Computed values

RPBE on rescaled PBEsol geometries run on TiN (Fm-3m), kink in the step along [010] on the (100) surface, unreconstructed, from the vicinal (13 -1 3) surface with kinks 6.3 Å apart and terraces 9.1 Å wide, mean of its two sorts of kink (remark: the same calculation in r2SCAN+rVV10 missed its lab check; a single point with large forces left, so relaxing it would change the energy) finished: kink formation energy E_k = 459 meV